First-principles data

the gas-phase insertion ZrCl4 + SiCl2 → Zr(SiCl3)Cl3; ωB97X-D3(BJ) (remark: the bond is only partly broken in the product); Zr-Cl distance (broken bond, in the product): 2.67 Å; Zr-Cl Mayer bond order (broken bond, in the product): 0.44; Zr-Si distance (new bond in the product): 2.64 Å; Zr-Si Mayer bond order (new bond in the product): 0.79; Si-Cl distance (new bond in the product): 2.18 Å; Si-Cl Mayer bond order (new bond in the product): 0.85
Ge, molybdenum at an interstitial site; r²SCAN with HSE06 band edges (remark: an unsure finite-size correction; a lower state may be missing; spin-orbit coupling matters here, and is left out; less sure for a partly filled d or f shell; this method missed its lab check); transition level above valence band (+1/0): 0.37 eV; transition level below conduction band (+1/0): 0.39 eV
adsorbed SiH₃ layer on the Si-terminated (210) surface of HfSi (lattice constants b < c < a), surface cell area 1.07 nm²; rev-vdW-DF2 (remark: not checked against measurements; at best metastable in rev-vdW-DF2); mean formation energy per adsorbate (7.5 per nm², against SiH4(g) and H2(g)): -0.52 eV; mean formation energy per adsorbate (9.4 per nm², against SiH4(g) and H2(g)): -0.09 eV
gaseous GeHF2Cl, name: chlorodifluorogermane; binary-encounter-Bethe (BEB) theory on Hartree-Fock orbitals with an ωB97M-V threshold (remark: not checked against measurements); electron-impact ionization rate coefficient (Maxwellian electrons, kT = 2 eV): 4.6e-17 m³/s; electron-impact ionization rate coefficient (Maxwellian electrons, kT = 3 eV): 6e-16 m³/s; electron-impact ionization rate coefficient (Maxwellian electrons, kT = 5 eV): 5.6e-15 m³/s; electron-impact ionization rate coefficient (Maxwellian electrons, kT = 10 eV): 3.9e-14 m³/s